Relaxed structures from a DFT study of interstitial Pt in GaAs (F-43m)

They can include metastable forms and reference structures, such as a clean host or a free molecule. Learned potentials proposed many of the starting structures, and made any amorphous part.

A periodic cell (As128Ga128Pt), relaxed in DD-r2SCAN (8.6% exact exchange):
257
Lattice="-11.3152 11.3152 11.3152 11.3152 -11.3152 11.3152 11.3152 11.3152 -11.3152" pbc="T T T"
Ga 11.316 8.492 -8.492
Ga 8.494 11.319 -8.473
As 7.072 7.065 -7.064
As 12.731 7.082 -7.082
As 9.907 9.901 -7.066
As 7.086 12.736 -7.058
Ga 5.654 5.653 -5.652
Ga 11.312 5.674 -5.673
Ga 8.485 8.488 -5.657
Ga 5.656 11.317 -5.657
Ga 16.977 5.65 -5.65
As 12.755 4.276 -4.276
As 7.068 4.242 -4.241
As 18.364 4.221 -4.221
As 4.243 7.066 -4.235
As 9.898 7.074 -4.243
As 7.073 9.905 -4.244
As 4.241 12.728 -4.242
As 7.07 15.557 -4.24
Ga 11.285 2.91 -2.91
Ga 5.656 2.827 -2.826
Ga 16.936 2.793 -2.793
Ga 2.83 5.654 -2.824
Ga 8.472 5.669 -2.829
Ga 14.152 5.686 -2.835
Ga 5.654 8.492 -2.83
Ga 11.311 8.489 -2.828
Ga 8.487 11.317 -2.827
Ga 5.655 14.142 -2.828
Ga 2.83 16.974 -2.827
As 12.561 1.45 -1.452
As 1.414 1.416 -1.416
As 7.07 1.412 -1.412
As 18.426 1.41 -1.41
As 4.243 4.24 -1.412
As 9.886 4.258 -1.421
As 15.554 4.283 -1.41
As 1.417 7.073 -1.414
As 7.063 7.081 -1.414
As 12.726 7.077 -1.413
As 4.241 9.903 -1.415
As 9.899 9.902 -1.413
As 1.416 12.728 -1.415
As 7.068 12.727 -1.414
As 4.24 15.555 -1.414
As 1.415 18.386 -1.413
Pt 14.831 0.69 -0.687
Ga 0.002 0.001 -0.001
Ga 5.658 -0.004 0.004
Ga 11.273 -0.005 0.005
Ga 17.083 -0.038 0.038
Ga 2.828 2.827 0
Ga 8.485 2.828 -0.001
Ga 14.106 2.941 0.038
Ga 0.006 5.662 0
Ga 5.656 5.659 -0.001
Ga 11.302 5.666 -0.004
Ga 2.83 8.488 -0.001
Ga 8.481 8.491 0.001
Ga 0.001 11.317 -0.001
Ga 5.655 11.315 0
Ga 2.828 14.142 0
Ga 8.482 14.14 -0.001
Ga 0.004 16.968 0.001
Ga 5.653 16.969 -0.001
As 1.416 -1.411 1.411
As 7.065 -1.421 1.421
As 12.744 -1.399 1.399
As -1.41 1.413 1.418
As 4.243 1.413 1.412
As 9.875 1.408 1.431
As 1.413 4.24 1.413
As 7.072 4.245 1.411
As -1.405 7.082 1.412
As 4.241 7.071 1.413
As 9.895 7.079 1.415
As 1.417 9.904 1.412
As 7.068 9.903 1.415
As 4.244 12.731 1.414
As 1.415 15.555 1.416
As -1.408 18.382 1.415
As 18.41 -1.456 1.457
As 12.687 4.266 1.457
As 15.595 1.45 1.582
Ga 5.653 -2.834 2.834
Ga 11.327 -2.816 2.816
Ga 16.952 -2.849 2.85
Ga 2.829 0.002 2.828
Ga 8.471 -0.006 2.843
Ga 0.002 2.829 2.833
Ga 5.659 2.826 2.823
Ga 11.294 2.808 2.85
Ga -2.813 5.674 2.832
Ga 2.828 5.653 2.824
Ga 8.485 5.657 2.828
Ga 14.147 5.666 2.842
Ga 0.005 8.492 2.827
Ga 5.657 8.483 2.827
Ga 11.32 8.488 2.823
Ga 2.83 11.317 2.826
Ga 8.491 11.315 2.822
Ga -0.004 14.144 2.827
Ga 5.662 14.149 2.821
Ga 2.828 16.978 2.822
Ga 14.139 -0.005 2.871
Ga 17.053 2.91 2.858
As 7.07 -4.248 4.248
As 12.725 -4.242 4.243
As 4.242 -1.411 4.242
As 9.901 -1.418 4.243
As 1.415 1.413 4.245
As 7.063 1.415 4.25
As -1.413 4.244 4.246
As 4.242 4.235 4.234
As -4.243 7.074 4.246
As 1.413 7.067 4.237
As 7.072 7.07 4.242
As 12.729 7.079 4.249
As -1.42 9.901 4.237
As 4.242 9.897 4.239
As 9.91 9.903 4.234
As 1.41 12.729 4.239
As 7.082 12.737 4.23
As -1.417 15.559 4.242
As 4.25 15.569 4.23
As 15.551 -1.431 4.269
As 12.713 1.408 4.268
As 9.893 4.244 4.251
As 15.564 4.258 4.257
Ga 5.657 5.644 5.647
Ga 2.832 8.473 5.649
Ga 8.502 8.484 5.642
Ga -0.013 11.319 5.649
Ga 5.663 11.324 5.629
Ga -2.844 14.144 5.646
Ga 2.837 14.15 5.63
Ga 11.312 -5.656 5.656
Ga 2.828 -2.822 5.653
Ga 8.487 -2.831 5.656
Ga 14.138 -2.843 5.673
Ga 0.004 0 5.662
Ga 5.653 0.002 5.661
Ga 11.3 -0.006 5.673
Ga -2.818 2.829 5.672
Ga 2.83 2.828 5.657
Ga 8.481 2.826 5.663
Ga 14.145 2.828 5.659
Ga -5.658 5.669 5.672
Ga 0.001 5.657 5.658
Ga 11.316 5.657 5.658
Ga -2.83 8.488 5.658
Ga 8.478 14.149 5.665
As 1.372 9.859 7.049
As 7.104 9.926 7.039
As 4.238 12.725 7.033
As 12.733 -7.068 7.068
As 4.25 -4.229 7.062
As 9.895 -4.248 7.073
As 1.415 -1.415 7.076
As 7.075 -1.41 7.068
As 12.723 -1.421 7.078
As -1.406 1.414 7.08
As 4.24 1.415 7.075
As 9.894 1.415 7.08
As 1.417 4.244 7.071
As 7.07 4.24 7.074
As 12.733 4.245 7.072
As -7.073 7.081 7.08
As -1.422 7.065 7.072
As 4.249 7.058 7.058
As 9.902 7.07 7.072
As -4.243 9.905 7.071
As -7.072 12.727 7.075
As -1.429 12.736 7.058
Ga 5.738 8.458 8.406
Ga 2.791 11.277 8.376
Ga 11.323 -8.481 8.481
Ga 8.478 -5.665 8.482
Ga 5.662 -2.821 8.481
Ga 11.309 -2.834 8.49
Ga 2.828 0 8.489
Ga 8.482 0.002 8.491
Ga 14.14 -0.004 8.486
Ga 0.005 2.831 8.49
Ga 5.655 2.828 8.489
Ga 11.32 2.826 8.485
Ga 8.497 5.644 8.486
Ga -2.834 5.653 8.489
Ga 2.83 5.657 8.488
Ga -5.656 8.492 8.49
Ga -0.021 8.466 8.507
Ga 11.317 8.483 8.487
Ga -8.487 11.315 8.489
Ga -2.83 11.317 8.488
Ga 8.514 11.324 8.481
As 9.914 -7.061 9.894
As 7.082 -4.229 9.894
As 4.244 -1.414 9.899
As 9.902 -1.411 9.902
As 1.416 1.415 9.903
As 7.068 1.415 9.904
As -1.421 4.235 9.9
As 4.241 4.242 9.903
As 9.909 4.235 9.902
As 1.398 7.047 9.907
As -4.252 7.066 9.9
As 7.086 7.058 9.894
As 4.279 9.734 9.865
As -7.072 9.903 9.903
As -1.44 9.884 9.907
As 9.905 9.897 9.902
Ga 8.514 -8.48 11.306
Ga 5.663 -5.629 11.306
Ga 2.83 -2.826 11.314
Ga 8.491 -2.822 11.315
Ga 0.001 0.001 11.314
Ga 5.655 0 11.316
Ga 2.825 2.83 11.319
Ga 8.487 2.828 11.314
Ga -0.015 5.643 11.321
Ga 5.656 5.657 11.314
Ga 2.823 8.445 11.321
Ga -8.486 8.488 11.314
Ga -2.844 8.472 11.321
Ga 8.494 8.474 11.312
As 7.104 -7.039 12.704
As 4.242 -4.238 12.733
As 1.417 -1.412 12.726
As 7.068 -1.415 12.728
As -1.414 1.414 12.726
As 4.241 1.415 12.728
As 9.899 1.413 12.728
As -4.24 4.247 12.725
As 1.407 4.238 12.736
As 7.073 4.244 12.726
As 4.236 7.047 12.746
As -7.073 7.073 12.726
As -1.414 7.073 12.734
Ga 5.657 -2.826 14.148
Ga 2.83 0.001 14.143
Ga 8.481 0 14.14
Ga -0.006 2.825 14.149
Ga 5.654 2.831 14.138
Ga -2.828 5.659 14.147
Ga 8.485 5.657 14.143
Ga 2.822 5.643 14.158
As 7.063 1.414 15.55
As 4.241 -1.413 15.56
As 1.417 1.414 15.557
As -1.42 4.242 15.563
As 4.243 4.235 15.565
Ga 2.828 -2.824 16.978
Ga 0.006 0 16.968
Ga 5.656 0.001 16.972
Ga 2.83 2.825 16.977
As 1.413 -1.413 18.391
As -1.401 1.421 18.377

A periodic cell (As128Ga128Pt, charge +1, net moment 1 μB), relaxed in r2SCAN:
257
Lattice="-11.3358 11.3358 11.3358 11.3358 -11.3358 11.3358 11.3358 11.3358 -11.3358" pbc="T T T"
As 12.754 9.906 -9.908
As 9.915 12.747 -9.915
Ga 11.331 8.494 -8.493
Ga 8.498 11.33 -8.497
As 7.086 7.087 -7.082
As 12.753 7.08 -7.081
As 9.918 9.917 -7.083
As 7.086 12.754 -7.085
Ga 5.678 5.664 -5.667
Ga 16.975 5.673 -5.661
Ga 8.503 8.503 -5.664
Ga 14.162 8.507 -5.669
Ga 5.673 11.343 -5.665
Ga 11.333 11.336 -5.667
As 12.751 4.251 -4.251
As 4.271 7.109 -4.258
As 9.918 7.081 -4.255
As 7.092 9.929 -4.251
As 12.749 9.919 -4.252
As 4.255 12.759 -4.251
As 18.392 4.253 -4.245
As 15.575 7.093 -4.245
As 4.257 18.412 -4.249
Ga 16.978 2.832 -2.827
Ga 8.504 5.668 -2.835
Ga 14.162 5.669 -2.832
Ga 2.879 5.776 -2.759
Ga 5.684 8.52 -2.828
Ga 11.335 8.495 -2.841
Ga 8.507 11.342 -2.831
Ga 2.843 11.35 -2.827
Ga 5.671 14.173 -2.833
Ga 2.832 17.004 -2.834
As 7.089 1.418 -1.414
As 12.753 1.42 -1.421
As 18.398 1.429 -1.398
As 4.268 4.258 -1.408
As 9.919 4.25 -1.421
As 15.577 4.255 -1.413
As 7.088 7.085 -1.419
As 12.749 7.085 -1.417
As 4.252 9.924 -1.414
As 9.917 9.907 -1.429
As 1.418 12.758 -1.414
As 7.085 12.756 -1.413
As 4.249 15.586 -1.417
As 1.414 18.418 -1.415
Ga 5.666 0.004 -0.003
Ga 11.333 0.011 -0.007
Ga 16.989 -0.007 0.011
Ga 2.839 2.845 0.003
Ga 8.504 2.839 -0.001
Ga 14.164 2.834 0.002
Ga 19.818 2.834 0.031
Ga -0.006 5.67 0.024
Ga 5.684 5.673 0.012
Ga 11.335 5.664 -0.004
Ga 2.835 8.52 0.014
Ga 8.505 8.498 -0.002
Ga 14.173 8.496 -0.003
Ga 0.002 11.348 0.007
Ga 5.67 11.339 0.004
Ga 11.344 11.309 -0.021
Ga 2.835 14.173 0.004
Ga -0.003 17.002 0.003
Ga 5.661 17.006 -0.006
Ga 2.83 19.832 0
Ga -0.011 22.647 0.021
As 7.082 -1.411 1.416
As 12.758 -1.4 1.406
As 18.417 -1.42 1.419
As 4.25 1.419 1.416
As 9.92 1.424 1.414
As 15.582 1.421 1.42
As 1.417 4.249 1.42
As 7.091 4.25 1.423
As 12.751 4.251 1.416
As 18.407 4.255 1.43
As -1.423 7.092 1.425
As 4.249 7.084 1.415
As 9.918 7.077 1.412
As 1.414 9.929 1.425
As 7.082 9.91 1.413
As 12.757 9.908 1.413
As 9.92 12.717 1.387
As -1.416 12.758 1.419
As 4.252 12.754 1.42
As 1.416 15.587 1.419
As -1.418 18.419 1.42
As 4.248 18.419 1.418
Ga 5.644 -2.811 2.827
Ga 11.329 -2.794 2.813
Ga 17.001 -2.838 2.837
Ga 2.824 0.009 2.833
Ga 8.495 0.016 2.826
Ga 14.167 0.009 2.837
Ga -0.005 2.833 2.836
Ga 5.666 2.839 2.834
Ga 11.335 2.84 2.833
Ga 16.997 2.833 2.842
Ga -2.836 5.668 2.839
Ga 2.835 5.669 2.836
Ga 8.505 5.67 2.839
Ga 14.174 5.663 2.829
Ga 0.001 8.504 2.838
Ga 5.665 8.499 2.835
Ga 11.343 8.484 2.822
Ga -2.826 11.329 2.827
Ga 2.832 11.341 2.84
Ga 8.512 11.314 2.823
Ga -0.001 14.171 2.836
Ga 5.667 14.171 2.84
Ga -2.835 17.003 2.837
Ga 2.83 17.003 2.834
As 12.795 -4.208 4.207
As 9.914 -1.395 4.247
As 15.592 -1.406 4.248
As 1.412 7.079 4.249
As 12.758 7.076 4.246
As 4.237 9.907 4.249
As 9.92 9.892 4.238
As -4.241 12.742 4.245
As 7.065 12.705 4.24
As 7.047 -4.208 4.28
As 4.237 -1.403 4.252
As 1.411 1.421 4.253
As 7.081 1.424 4.25
As 12.752 1.426 4.252
As -1.419 4.25 4.251
As 4.248 4.251 4.251
As 9.92 4.252 4.253
As 15.585 4.251 4.255
As -4.25 7.083 4.253
As 7.08 7.082 4.252
As -1.415 9.916 4.252
As 1.414 12.754 4.254
As -1.418 15.587 4.251
As 4.246 15.584 4.252
Ga 11.219 -5.409 5.54
Ga 11.354 11.287 5.648
Ga 8.457 -2.754 5.67
Ga 14.181 -2.799 5.682
Ga 5.647 0.025 5.665
Ga 11.332 0.02 5.667
Ga -2.832 2.833 5.669
Ga 2.827 2.84 5.668
Ga 8.499 2.84 5.668
Ga 14.17 2.838 5.672
Ga -5.663 5.663 5.668
Ga 0 5.661 5.667
Ga 5.664 5.666 5.669
Ga 11.339 5.666 5.667
Ga -2.818 8.486 5.666
Ga 2.824 8.493 5.669
Ga 8.501 8.491 5.669
Ga 14.184 8.484 5.659
Ga -5.624 11.289 5.655
Ga -0.001 11.334 5.668
Ga 5.645 11.313 5.673
Ga -2.832 14.165 5.663
Ga 2.828 14.168 5.671
Ga 8.412 14.153 5.661
Ga -0.002 17 5.668
As 9.868 -4.15 7.099
As 7.05 -1.376 7.099
As 12.754 -1.393 7.085
As -1.416 1.418 7.086
As 4.239 1.429 7.087
As 9.915 1.426 7.088
As -4.248 4.249 7.086
As 1.413 4.25 7.087
As 7.083 4.252 7.085
As 12.752 4.252 7.087
As -1.409 7.075 7.087
As 4.241 7.078 7.085
As 9.918 7.078 7.085
As -4.226 9.893 7.09
As 1.414 9.916 7.085
As 7.067 9.898 7.083
As 12.765 9.892 7.081
As -7.017 12.689 7.087
As 4.243 12.746 7.085
As 9.906 12.656 7.084
As -1.416 12.753 7.083
As -4.246 15.584 7.083
As 13.038 -7.251 7.272
Ga 8.516 -5.681 8.48
Ga 5.666 -2.835 8.506
Ga 11.333 -2.779 8.512
Ga 2.835 -0.004 8.498
Ga 8.495 0.019 8.508
Ga 0.003 2.829 8.502
Ga 5.666 2.838 8.501
Ga 11.337 2.838 8.505
Ga -2.832 5.665 8.501
Ga 2.828 5.664 8.504
Ga 8.5 5.664 8.503
Ga -5.662 8.492 8.5
Ga -0.001 8.501 8.501
Ga 5.655 8.485 8.507
Ga 11.333 8.492 8.5
Ga -8.482 11.306 8.483
Ga -2.832 11.339 8.498
Ga 2.828 11.33 8.504
Ga 8.431 11.303 8.548
Ga -5.657 14.168 8.5
Ga -0.002 14.17 8.499
Ga 11.296 -8.577 8.635
As 7.095 -4.261 9.907
As 12.722 -4.216 9.943
As 4.251 -1.419 9.92
As 9.908 -1.394 9.932
As 1.419 1.409 9.915
As 7.079 1.427 9.925
As -1.416 4.247 9.918
As 4.25 4.252 9.917
As 9.919 4.252 9.92
As -4.247 7.08 9.921
As 1.413 7.085 9.921
As 7.081 7.078 9.921
As -7.078 9.906 9.924
As -1.415 9.925 9.914
As 4.247 9.914 9.921
As 9.915 9.911 9.92
As -9.886 12.697 9.948
As 9.9 -7.082 9.958
Ga 5.671 -5.668 11.33
Ga 8.499 -2.837 11.332
Ga 5.669 -0.004 11.334
Ga -2.828 2.833 11.336
Ga 2.844 2.822 11.324
Ga 8.504 2.836 11.336
Ga -0.003 5.665 11.33
Ga 5.667 5.662 11.338
Ga -2.84 8.517 11.324
Ga 2.831 8.497 11.338
Ga 8.494 8.493 11.341
As 4.255 -4.256 12.747
As 7.086 -1.421 12.749
As 1.421 4.241 12.735
As -1.412 7.105 12.742
As 4.253 1.41 12.752
As -4.253 4.253 12.754
As 7.09 4.251 12.752
As 4.249 7.08 12.756
Ga 0.015 2.791 14.114
Ga -2.915 5.779 14.137
Ga 5.673 -2.843 14.163
Ga 2.838 -0.012 14.166
Ga 5.683 2.822 14.158
Ga 2.844 5.635 14.155
As -1.526 4.178 15.426
As 4.259 -1.429 15.581
As 1.423 1.407 15.588
As 4.274 4.242 15.58
Ga 2.935 2.753 16.984
Pt -0.428 3.683 17.614

A periodic cell (As128Ga128Pt), relaxed in r2SCAN:
257
Lattice="-11.3358 11.3358 11.3358 11.3358 -11.3358 11.3358 11.3358 11.3358 -11.3358" pbc="T T T"
Ga 11.337 8.508 -8.508
Ga 8.51 11.34 -8.489
As 7.085 7.078 -7.077
As 12.754 7.095 -7.095
As 9.925 9.919 -7.079
As 7.099 12.76 -7.07
Ga 5.665 5.663 -5.663
Ga 11.333 5.684 -5.684
Ga 17.008 5.66 -5.66
Ga 8.501 8.504 -5.667
Ga 5.666 11.338 -5.667
As 12.778 4.285 -4.284
As 9.916 7.087 -4.251
As 7.086 9.923 -4.251
As 7.081 4.249 -4.249
As 18.397 4.228 -4.228
As 4.251 7.079 -4.242
As 4.248 12.751 -4.249
As 7.083 15.585 -4.247
Ga 11.306 2.916 -2.916
Ga 5.667 2.832 -2.832
Ga 16.967 2.798 -2.797
Ga 2.835 5.664 -2.829
Ga 8.487 5.68 -2.834
Ga 14.178 5.697 -2.84
Ga 5.664 8.508 -2.835
Ga 11.331 8.504 -2.833
Ga 8.502 11.337 -2.832
Ga 5.665 14.168 -2.833
Ga 2.835 17.005 -2.832
As 12.583 1.453 -1.454
As 1.417 1.419 -1.419
As 7.083 1.415 -1.415
As 18.46 1.413 -1.413
As 4.251 4.248 -1.414
As 9.904 4.266 -1.423
As 15.582 4.292 -1.413
As 1.42 7.086 -1.416
As 7.076 7.094 -1.416
As 12.749 7.09 -1.416
As 4.249 9.921 -1.417
As 9.917 9.92 -1.415
As 1.419 12.751 -1.417
As 7.081 12.75 -1.417
As 4.248 15.584 -1.417
As 1.418 18.419 -1.415
Pt 14.859 0.693 -0.69
Ga 0.002 0.002 -0.001
Ga 5.668 -0.004 0.004
Ga 11.293 -0.005 0.005
Ga 17.114 -0.037 0.037
Ga 2.833 2.832 0
Ga 8.5 2.833 -0.001
Ga 14.132 2.946 0.038
Ga 0.006 5.673 0
Ga 5.666 5.669 -0.001
Ga 11.322 5.677 -0.004
Ga 2.835 8.503 -0.001
Ga 8.497 8.507 0.001
Ga 0.001 11.338 -0.001
Ga 5.665 11.336 0
Ga 2.833 14.168 0
Ga 8.498 14.165 -0.001
Ga 0.004 16.999 0.001
Ga 5.663 17 -0.002
As 1.419 -1.413 1.414
As 7.078 -1.423 1.424
As 12.768 -1.401 1.401
As -1.413 1.416 1.421
As 4.251 1.415 1.415
As 9.893 1.411 1.434
As 1.415 4.248 1.416
As 7.085 4.253 1.414
As -1.408 7.095 1.415
As 4.249 7.084 1.416
As 9.913 7.092 1.418
As 1.42 9.923 1.415
As 7.081 9.921 1.418
As 4.252 12.755 1.417
As 1.418 15.583 1.418
As -1.411 18.415 1.418
As 18.442 -1.459 1.459
As 12.71 4.274 1.459
As 15.624 1.453 1.586
Ga 5.663 -2.839 2.839
Ga 11.349 -2.821 2.821
Ga 2.834 0.002 2.833
Ga 8.486 -0.006 2.849
Ga 0.001 2.834 2.838
Ga 5.669 2.831 2.828
Ga -2.818 5.684 2.837
Ga 2.833 5.663 2.829
Ga 8.501 5.667 2.833
Ga 14.173 5.677 2.847
Ga 0.005 8.508 2.833
Ga 5.667 8.498 2.832
Ga 11.341 8.504 2.828
Ga 2.835 11.337 2.832
Ga 8.506 11.336 2.827
Ga -0.004 14.17 2.832
Ga 5.673 14.175 2.826
Ga 2.833 17.009 2.827
Ga 16.982 -2.855 2.855
Ga 14.164 -0.005 2.877
Ga 11.314 2.813 2.855
Ga 17.085 2.916 2.864
As 4.25 -1.413 4.25
As 4.25 4.243 4.242
As 1.416 7.08 4.244
As 7.085 7.083 4.25
As -1.423 9.919 4.244
As 4.249 9.915 4.247
As 9.928 9.921 4.241
As 1.413 12.752 4.247
As 7.095 12.76 4.237
As -1.42 15.587 4.25
As 4.258 15.598 4.237
As 7.083 -4.256 4.256
As 12.748 -4.25 4.25
As 9.919 -1.421 4.25
As 15.58 -1.434 4.277
As 1.418 1.416 4.253
As 7.076 1.418 4.257
As 12.736 1.41 4.277
As -1.416 4.252 4.254
As 9.911 4.252 4.259
As 15.593 4.266 4.265
As -4.251 7.087 4.254
As 12.752 7.092 4.257
Ga 5.673 11.345 5.639
Ga 2.843 14.176 5.639
Ga 11.333 -5.666 5.666
Ga 2.833 -2.827 5.663
Ga 8.503 -2.836 5.666
Ga 14.163 -2.849 5.683
Ga 0.004 0 5.673
Ga 5.663 0.002 5.672
Ga 11.321 -0.006 5.683
Ga -2.823 2.834 5.683
Ga 2.835 2.832 5.667
Ga 8.496 2.831 5.673
Ga 14.171 2.833 5.669
Ga -5.668 5.68 5.683
Ga 0.001 5.667 5.669
Ga 5.668 5.653 5.657
Ga 11.337 5.667 5.669
Ga -2.835 8.504 5.669
Ga 2.837 8.489 5.66
Ga 8.518 8.499 5.652
Ga -0.013 11.34 5.66
Ga -2.849 14.17 5.657
Ga 8.494 14.175 5.676
As 4.246 12.749 7.045
As 12.757 -7.081 7.081
As 9.914 -4.256 7.086
As 4.258 -4.237 7.074
As 1.418 -1.418 7.088
As 7.088 -1.412 7.081
As 12.746 -1.424 7.091
As -1.408 1.416 7.093
As 4.248 1.417 7.088
As 9.912 1.418 7.093
As 7.083 4.248 7.087
As 1.42 4.252 7.084
As 12.756 4.253 7.085
As -7.086 7.094 7.093
As -1.425 7.078 7.085
As 4.257 7.071 7.071
As 9.92 7.083 7.085
As -4.251 9.923 7.084
As 1.375 9.877 7.063
As 7.118 9.945 7.052
As -7.085 12.75 7.088
As -1.432 12.76 7.071
Ga 5.749 8.473 8.42
Ga 2.796 11.299 8.391
Ga 11.343 -8.496 8.497
Ga 8.494 -5.676 8.497
Ga 5.673 -2.826 8.497
Ga 11.33 -2.839 8.506
Ga 2.833 0 8.504
Ga 8.498 0.002 8.507
Ga 14.165 -0.004 8.502
Ga 0.005 2.836 8.506
Ga 5.665 2.833 8.504
Ga 11.341 2.831 8.5
Ga -2.839 5.663 8.505
Ga 2.835 5.667 8.503
Ga 8.513 5.653 8.502
Ga -5.667 8.508 8.506
Ga -0.021 8.481 8.523
Ga 11.337 8.498 8.502
Ga -8.502 11.336 8.504
Ga -2.836 11.338 8.503
Ga 8.53 11.345 8.496
As 9.932 -7.074 9.912
As 7.095 -4.237 9.912
As 4.252 -1.417 9.917
As 9.92 -1.413 9.92
As 1.419 1.417 9.921
As 7.081 1.417 9.922
As -1.424 4.243 9.918
As 4.248 4.25 9.921
As 9.927 4.243 9.92
As -4.26 7.079 9.918
As 1.4 7.06 9.926
As 7.099 7.071 9.913
As 4.287 9.751 9.883
As -7.085 9.921 9.921
As -1.443 9.902 9.926
As 9.923 9.915 9.92
Ga 8.53 -8.496 11.327
Ga 5.674 -5.639 11.327
Ga 2.835 -2.831 11.335
Ga 8.506 -2.827 11.336
Ga 0.001 0.001 11.334
Ga 5.665 0 11.336
Ga 2.83 2.835 11.34
Ga 8.502 2.833 11.335
Ga -0.015 5.653 11.342
Ga 5.666 5.667 11.334
Ga -8.501 8.503 11.334
Ga -2.85 8.487 11.342
Ga 2.828 8.46 11.341
Ga 8.51 8.489 11.332
As 7.118 -7.051 12.727
As 1.42 -1.414 12.75
As -1.416 1.416 12.749
As -4.247 4.255 12.748
As 7.086 4.252 12.749
As -7.086 7.086 12.749
As 4.249 -4.246 12.757
As 7.081 -1.418 12.751
As 4.249 1.417 12.751
As 9.917 1.416 12.752
As 1.41 4.245 12.76
As -1.417 7.086 12.757
As 4.244 7.06 12.769
Ga 5.667 -2.832 14.174
Ga 2.835 0.001 14.169
Ga 8.497 0 14.165
Ga -0.006 2.83 14.175
Ga 5.664 2.836 14.164
Ga -2.833 5.67 14.172
Ga 2.827 5.653 14.185
Ga 8.501 5.667 14.169
As 4.249 -1.416 15.589
As 1.42 1.417 15.586
As 7.076 1.416 15.578
As -1.422 4.25 15.592
As 4.251 4.243 15.593
Ga 2.833 -2.829 17.009
Ga 0.006 0 16.999
Ga 5.666 0.001 17.003
Ga 2.835 2.83 17.008
As 1.415 -1.415 18.424
As -1.404 1.424 18.41
